DFT results

[hybrid DFT (HSE06)] BiCuSn3Se5 (P3m1): heat of formation = -0.36 eV atom⁻¹